Q: What does DD-r2SCAN give for Be on Ga's site next to Fe on Ga's site in beta-Ga2O3 (C2/m) (in its lowest form at each charge) (remark: not checked against measurements)?
A: The acceptor ionization energy (0/−) is 1.67 eV, the dε(0/-1)/dP, referenced to the VBM is 1 meV/GPa and the pressure derivative of the (0/-1) level depth below the conduction-band minimum is 43 meV/GPa.

Task: estimate the r2SCAN+rVV10 result for a free-standing (112̄0) film of hexagonal La₂O₃, space group P-3m1, 8 cation layers thick (2 adsorbed H₂O per face per 41 Å² surface unit cell, indices based on a 3.9 × 3.9 × 6.1 Å unit cell) (remark: not checked against measurements).
Answer: surface relaxation of the metal-layer spacing d_1,2 compared with the bulk crystal (first layer outermost, mean of both surfaces) 6.2 %, surface relaxation of the metal-layer spacing d_2,3 compared with the bulk crystal (first layer outermost, mean of both surfaces) -0.9 %, surface relaxation of the metal-layer spacing d_3,4 compared with the bulk crystal (first layer outermost, mean of both surfaces) 1.2 % and surface relaxation of the metal-layer spacing d_4,5 compared with the bulk crystal (first layer outermost, mean of both surfaces) -1.0 %

Q: What does LAK on r2SCAN geometries give for an O atom (bonded to 4 In; 2.75 Å from the defect) at an O vacancy (charge +2; the missing O was bonded to 4 In; nearest metals In at 2.2 Å, In at 2.4 Å, In at 2.7 Å, In at 2.8 Å and In at 3.5 Å) in amorphous indium gallium zinc oxide with an atomic ratio of In:Ga:Zn = 10:1:1 (remark: such values missed their lab check; a learned potential made the glass)?
A: The ¹⁷O quadrupole coupling C_Q (eQV_zz/h) is -0.96 MHz.

Task: estimate the PBE0-D3(BJ)//ωB97X-D3(BJ) (ωB97X-V for some structures) result for the gas-phase oxygen transfer MoCp(CO)(NO) + N2O → MoOCp(CO)(NO) + N2 (remark: the same calculation in ωB97M-V missed its lab check on transition metals' reaction enthalpies).
Answer: reaction enthalpy ΔHr (298 K) -248.5 kJ mol⁻¹

Task: estimate the TASK on r2SCAN geometries result for Si3Ge (P-4m2) with Tl on 2.08% of the Si sites (7.5×10²⁰ cm⁻³) (ordered alloy, periodic array of neutral dopants, site beside 2 Si and 2 Ge, at the undoped r2SCAN lattice, site symmetry mm2, no spin-orbit coupling) (remark: not checked against measurements; another form is close in energy, and other methods may prefer it).
Answer: EV − EF 0.250 eV and Fermi level position below the conduction band minimum 0.857 eV

Q: What does transition-state theory on rev-vdW-DF2//r2SCAN+rVV10 give for the reaction O-H* + (O)2Ta(NMe2)3* → (O)3Ta(NMe2)2* + HNMe2 (later ligand exchange; following O-H* + Ta(NMe2)5 → O-Ta(NMe2)4* + HNMe2 and then O-H* + O-Ta(NMe2)4* → (O)2Ta(NMe2)3* + HNMe2; the grafted Ta is bonded to two O of the surface) on amorphous SiO2 with 4.1 OH per nm² (1.45 nm² cell) (remark: r2SCAN+rVV10 missed its lab check on barriers; a higher saddle may lie on the way; one patch of a glass that a learned potential made)?
A: The common logarithm of the barrier-crossing rate coefficient in s⁻¹ at 100 °C is 6.0, the common logarithm of the barrier-crossing rate coefficient in s⁻¹ at 200 °C is 7.4, the common logarithm of the barrier-crossing rate coefficient in s⁻¹ at 300 °C is 8.3 and the common logarithm of the barrier-crossing rate coefficient in s⁻¹ at 400 °C is 9.0.

Q: What does LC-ωPBE give for a C DB backed by three Si atoms near the interface of SiO₂ with the polar faces of 4H-SiC, interface model 3 (0.8 Å into the 4H-SiC from interface 2, the C face, (000-1), of 4H-SiC against SiO2, total charge 0, reaction: C• + H2 → C-H + H) (remark: one path at one site in one model; the same calculation in HSE06 missed its lab check)?
A: The energy of the transition state with respect to the neutral dangling bond plus free H₂ is 0.53 eV, the formation energy of the final state from the neutral dangling bond and gas-phase H₂ is 0.09 eV and the reaction energy ΔEr with non-interacting reactants and non-interacting products is -0.06 eV.

Q: What does HSE06 on r2SCAN geometries give for Be-doped SiGe (F-43m, 7.3×10²⁰ cm⁻³, 3.12% of Si sites substituted) (ordered alloy, periodically repeated neutral dopants, lattice constants fixed at the undoped r2SCAN values, no SOC) (remark: not checked against measurements)?
A: The rms hole–defect scattering matrix element of the dopant multiplied by supercell volume Ω, for q = 0.57 Å⁻¹ at 0.34 eV from the valence band maximum is 96 eV Å³.

Task: estimate the HISS result for Ga_As near the interface of Al₂O₃-capped, cation-terminated In₀.₅Ga₀.₅As(001) ((2 Ga, 2 In)-coordinated site in In₀.₅Ga₀.₅As, d = 7.9 Å from interface 2, lower cation-terminated (001) face in contact with Al₂O₃) (remark: one site in one model; shallow levels aren't counted).
Answer: stable charge state at the VBM of In₀.₅Ga₀.₅As 1 e and stable charge q at the In₀.₅Ga₀.₅As conduction-band edge Fermi level position -1 e

Task: estimate the transition-state theory with Eckart tunneling on PBE0-D3(BJ)//ωB97X-D3(BJ) result for the gas-phase abstraction Nb(CH3)3Cl2 + OH → Nb(CH2)(CH3)2Cl2 + H2O (remark: not checked against measurements).
Answer: base-10 logarithm of the limiting high-pressure rate constant k∞ in cm³ molecule⁻¹ s⁻¹ at 100 °C -10.4, base-10 logarithm of the limiting high-pressure rate constant k∞ in cm³ molecule⁻¹ s⁻¹ at 200 °C -10.7, base-10 logarithm of the limiting high-pressure rate constant k∞ in cm³ molecule⁻¹ s⁻¹ at 300 °C -10.9 and base-10 logarithm of the limiting high-pressure rate constant k∞ in cm³ molecule⁻¹ s⁻¹ at 400 °C -11.1

Task: estimate the r2SCAN+rVV10 result for an N dangling bond (backed by three Si) near the interface of Si3N4 on Si(111) (5.2 Å into the amorphous Si3N4 from interface 1, total charge 0, reaction: N-H + H′2 → N-H′ + HH′) (remark: one path at one site in one model; not checked against measurements).
Answer: ΔE‡ (forward) 1.51 eV, reverse energy barrier 1.51 eV and reaction energy, ΔE 0.00 eV

Task: estimate the r2SCAN+rVV10 result for an O atom (bonded to 2 Si of the surface; one of 2 alike) of reacted RuO4 (split into ClO2Ru (with Cl from the slab, on Si) and 2 × O (on Si)) on chlorine-passivated Si(111) surface with one Cl per outermost Si atom (coverage 0.87 × 10¹⁴ cm⁻²) (remark: other products may be lower).
Answer: distance from O to the nearest surface Si atom 1.61 Å, O-Si bond length to surface (max) 1.67 Å and z coordinate relative to the highest non-hydrogen atom of the slab without adsorbate -1.6 Å

Task: estimate the rev-vdW-DF2 on r2SCAN+rVV10 geometries result for a single Br atom on pristine freestanding graphene (remark: r2SCAN+rVV10 missed the one such barrier measured; bonds of the sheet break open; may not be converged; partly strain, at r2SCAN+rVV10's lattice constant).
Answer: ΔE from the free atom to the saddle point for through-sheet diffusion 13.19 eV and energy relative to ½ Br₂ at the transition state for passing through 14.43 eV

Task: estimate the r2SCAN ΔSCF result for a Zn atom (neighbours O at 1.90, 1.90 and 1.96 Å; nearest metal Zn at 2.95 Å; 2.38 Å from the defect) at an O vacancy (charge +2; the missing O was bonded to 2 In and 1 Zn; nearest metals In at 2.1 Å, Zn at 2.4 Å, In at 3.0 Å, Zn at 3.0 Å and In at 3.2 Å) in amorphous InZnO_x (In/Zn = 2/1) (remark: not checked against measurements; a learned potential made the glass; includes a lasting rearrangement of the glass; without the cell's charged background, about 0.2 eV higher per unit of positive charge).
Answer: Zn 2p core-level shift (CLS) from the mean Zn binding energy in the pristine film 0.58 eV

Q: What does hybrid DFT (HSE06) give for As in an interstitial position in galena (PbS) (remark: a lower state may be missing; spin-orbit coupling matters here, and is left out; this method missed its lab check)?
A: The (+/−) transition level above the valence band is 0.45 eV and the (+/−) transition level below the conduction band is 0.35 eV.

Task: estimate the DFT-PBEsol result for a perovskite-type SrTiO₃/SrHfO₃ superlattice with (110) interfaces (m = 3, n = 1 alternating cation planes, zero-stress cell, space group P21, pseudocubic axes with a ≤ b, one domain, 0 K, fixed strain) (remark: the same calculation in r2SCAN+rVV10 missed its lab check; the cell is polar, so this may be a frozen ferroelectric's response; omits the quantum motion that keeps real SrTiO3 non-polar).
Answer: isotropic average of the static dielectric tensor 89.7, static dielectric constant along the stacking direction 87.4, static dielectric constant along a 125, static dielectric constant along b 104 and static εr along c 40.0

Task: estimate the HSE06 on r2SCAN geometries result for rutile GeO₂ (P42/mnm) doped with W on 4.17% of the Ge sites (1.5×10²¹ cm⁻³) (neutral dopant superlattice, lattice fixed at the undoped r2SCAN value, D2h site, without SOC) (remark: not checked against measurements; another form is close in energy, and other methods may prefer it).
Answer: v_doped/v_undoped (conduction band velocity, supercell folding corrected, at the filling level for one electron per dopant) 0.89, spectral weight retained by the unfolded CB at the energy that one electron per dopant would fill it to 87 %, W-derived fraction of the conduction band (CB) at the nominal Fermi level for one electron per impurity 3.7 % and fraction of the conduction band on the replaced host atom prior to doping, at the filling level for one electron per dopant 2.4 %

Q: What does DFT-PBEsol give for Be in an interstitial position in anatase TiO₂ (in the lowest-lying minimum on its diffusion path) (remark: not checked against measurements)?
A: The Ω_rel for q = +2 with EF at the valence-band maximum is 5.2 Å3 and the relaxation volume in charge state +2 with the Fermi level at the conduction band minimum is 2.8 Å3.

Q: What does ωB97M-V/C-PCM//B3LYP-D4 give for the aqueous oxidation of the Si-Si bond of SiH2(SiH3)-SiH3 (a cluster model of silicon) by HO2⁻ (no further explicit waters, etchant at 1 mol/L, an alternative to the lowest path found, multistep oxidation) (remark: this method missed its lab check; rough, as a constrained structure stands in for a saddle; with so few waters the barrier may be far off)?
A: The free energy of activation ΔG_act (25 °C, max. rise from reactants or any prior minimum) is 31.4 kJ mol⁻¹.

Task: estimate the rev-vdW-DF2 result for an ordered monolayer of the phosphonic acid C8H19O3P (R-PO(OH)2 → RPO3H* + ½ H2, R = octyl) on bare CoSi2(111), ending in a Si-Co-Si trilayer (4.1 molecules per nm², 2 per cell) (remark: a packing that reacted further is lower, so the layer may not last; a proton has passed between the heads, so the equation gives their average form; includes a rearrangement of the surface).
Answer: gauche defect count of the molecular tails 0 per cell, mean count of surface attachment bonds 2 per molecule and mean bond length between adsorbate O and surface Si 1.83 Å

Q: What does r2SCAN+rVV10//rev-vdW-DF2 give for the reaction Ru(acac)2(CO)₂* → Ru(acac)(CO)₂* + acac* on Ru(101̄5) precovered with 5.9 NH per nm² (1.69 nm² cell, acac: acetylacetonate) (remark: the same calculation in rev-vdW-DF2 missed its lab check on clean surfaces' barriers; the layer rearranges into a higher form than its reference, and a lower one may exist; the search may have missed a lower arrangement of the layer; DFT didn't follow the whole path)?
A: The activation barrier relative to the adsorbed reactant is 1.88 eV and the apparent activation barrier, referenced to the gas-phase reactant is -0.93 eV.

Task: estimate the PBEsol on r2SCAN+rVV10 geometries result for a free-standing (0001) film of 6 cation layers cut from wurtzite (P63mc) AlN (2×2 cell, with 4 × (F⁻ added on the positive face and H⁺ added on the negative face) per 33 Å² cell) (remark: not checked against measurements; unsure, as the film's gap is nearly or fully closed in r2SCAN+rVV10; includes the effect of the field from its faces' net charge; the bare film is only metastable).
Answer: HF adsorption energy per pair of charges placed on the faces, relative to the clean slab (negative if exothermic) -3.674 eV

Q: What does r2SCAN+rVV10 give for the band of the antisymmetric C-H stretch of CH3 bonded to Al and Ir (the lower in wavenumber of 2 such; one mode per cell) at the reacting site before the step Cl* + AlMe2* → AlMe2Cl (earlier: AlMe2Cl monomer dissociates at its bond to Cl) on clean (111) surface of iridium (computational cell 1.0 nm² in area)?
A: The average length of the stretching bonds is 1.101 Å and the Cartesian harmonic force constant k coupling the two atoms along their bond is 28.4 eV/Å².

Task: estimate the HSE06 (relaxed in HSE06) + transition-state theory with r2SCAN prefactors result for oxygen vacancy in amorphous SnO₂ (average over sites) (remark: a learned potential made the glass; not checked against measurements; leaves out hops that are too fast for the theory, which lowers the mean).
Answer: log10 of the vacancy hop rate (s⁻¹), lowest-barrier hop, charge state +2, 100 °C 2.0, log10 of the vacancy hop rate (s⁻¹), lowest-barrier hop, charge state +2, 250 °C 5.2 and log10 of the vacancy hop rate (s⁻¹), lowest-barrier hop, charge state +2, 400 °C 6.9